{"compound": "SrYAgSe3", "space_group": "P21/m", "method": "r2SCAN+rVV10", "Ag-site V_zz [×10²¹ V/m²]": 3.14, "Ag quadrupolar asymmetry parameter η_Q": 0.08, "Sr-site V_zz [×10²¹ V/m²]": -1.80, "Sr quadrupolar asymmetry parameter η_Q": 0.76, "magnitude of e²qQ/h at the Sr site [MHz]": 13.3, "highest Sr NQR frequency [MHz]": 2.11}